ZrTaSi$_{2}$AsS in P4/nmm, No. 129 was studied in r²SCAN, where its crystal density equals 7.26 g/cm3, its energy relative to competing phases equals 8 meV atom⁻¹, its cohesive energy equals 5.74 eV atom⁻¹ and its density of states at the Fermi level equals 0.19 per eV per atom.